First-principles data

monoclinic ordered Ga$_{0.4}$Al$_{0.6}$As (C2), neutral vacant aluminum site (Va$_\text{Al}$) (site 1 of 2), calculated in a cell of 40 atoms by DFT (LDA) (remark: doubtful: the moment doesn't fit the electron count, so bands are partly filled on this k-mesh) → total magnetization of the cell 0.778 Bohr magnetons, largest atomic spin magnetic moment 0.137 Bohr magnetons